DFT results

formula  case  functional  H–In bond length at the defect (64-site supercell, single k-point) [angstrom]
ZnSe  H_i–In_Zn pair, q = 0, C3v  HSE06 at r2SCAN's lattice  1.806